DFT results

[r²SCAN] IrCo₅ in P6̄2m: net spin moment = 1.63 μ_B/atom
[PBEsol] (100) MnAuZn₂ surface in I4̄m2, slab thickness = 6.0 Å: net spin moment = 0.96 μ_B/atom
[optB86b-vdW] MnAl in Pm-3m, (110) surface, 6.2 Å film: net spin moment = 1.49 μ_B/atom
[PBEsol+SOC] MnNiS₄ in C2/m: net spin moment = 0.43 μ_B/atom
[LDA] ZrVTe₄ in P2/m, ultrathin sheet, 1 layer thick: net spin moment = 0.22 μ_B/atom
[LDA] (001) rock salt NpAs surface, slab thickness = 5.7 Å: net spin moment = 1.96 μ_B/atom
[HSE06] (101̄1) MnSn surface in P6/mmm, slab thickness = 10.6 Å: net spin moment = 1.86 μ_B/atom
[PBEsol] (110) CoTi₂Se₄ surface in C2/m, slab thickness = 10.0 Å: net spin moment = 0.11 μ_B/atom
[OFR2] Li2NiO2, (0001) film, about 10 Å thick: net spin moment = 0.40 μ_B/atom
[r²SCAN] (110) Pd₃NiCu₂ surface in P4/mmm, slab thickness = 6.2 Å: net spin moment = 0.27 μ_B/atom
[r2SCAN+rVV10] (001) Mn₆Co₅Ni surface in Immm, slab thickness = 18.0 Å: net spin moment = 2.29 μ_B/atom
[r²SCAN] (110) Pt₄Ni surface in I4/m, slab thickness = 12.9 Å: net spin moment = 0.48 μ_B/atom
[PBEsol] DyAl₂Si₂ in P3̄m1 (remark: not the ground state): net spin moment = 0.92 μ_B/atom
[PBEsol] MnRh₃Ga₂ in P2/m: net spin moment = 0.73 μ_B/atom
[LDA] TiCl₃ in C2/c (remark: doubtful: the smearing may have much effect on the result): net spin moment = 0.24 μ_B/atom
[r²SCAN] (0001) Fe₃Pt surface in P6₃/mmc, slab thickness = 14.9 Å: net spin moment = 2.32 μ_B/atom
[vdW-DF2] BaEuH₂Cl₂ in Imma: net spin moment = 1.17 μ_B/atom
[HSE06] Na3CrO4 in I-42m, (100) surface, 12.5 Å film: net spin moment = 0.12 μ_B/atom
[HSE06] VGaO₃ in P6₃/mmc: net spin moment = 0.40 μ_B/atom
[PBEsol] Ti₃Co₂Cu, thin (110)-oriented layer, thickness ≈ 8 Å: net spin moment = 0.05 μ_B/atom
[LDA] NiAu, thin (001)-oriented layer, thickness ≈ 14 Å, Ag substituted for the outermost Au: net spin moment = 0.20 μ_B/atom
[r²SCAN] (100) Fe₄Pd₄Ni₅ surface in I4/m, slab thickness = 9.4 Å: net spin moment = 1.37 μ_B/atom
[PBEsol] La2NiRuO6 in P21/c, (010) surface, 5.6 Å film: net spin moment = 0.19 μ_B/atom
[r2SCAN+SOC] TaCo2Al in Fm-3m: net spin moment = 0.50 μ_B/atom; vs experimental value: saturation moment per atom 0.375 μB (L2_1)